DFT results

Q: What does r²SCAN give for tetragonal Mg$_{2}$In$_{8}$Al (space group #123)?
A: The distance to the convex hull is 52 meV per atom.